{"formula": "ScAlN₂", "sg": "P2/m", "case": "neutral vacancy on the Sc sublattice (VSc) (site 1 of 2), periodic cell with 24 atoms", "xc": "r²SCAN-L", "remark": "doubtful: the moment doesn't fit the electron count, so bands are partly filled on this k-mesh", "theoretical widest gap near the Fermi level [eV]": 0.949, "theoretical gap between filled and empty levels [eV]": 0.000}
{"formula": "hcp nickel", "sg": "P6₃/mmc", "case": "(11-20) surface plane, 7.3 Å slab", "xc": "r2SCAN", "density of states within about 0.2 eV of the Fermi level [states/eV per atom]": 1.106, "spin polarisation near the Fermi level [%]": -78.73, "largest spin moment on one atom [μB]": 0.883}